{"formula": "orthorhombic Ag3In (001) surface", "sg": "Pmmn, #59", "case": "thickness t = 5.1 Å", "xc": "TM", "D(E) averaged from about 0.2 eV below to about 0.2 eV above E_F [states/eV per atom]": 0.368}